Calculated properties

crystal; space group; method; atomic volume [Å^3/atom]
Be₇Mg₅La₆P₆N₂₄; P1, No. 1; HSE06; 11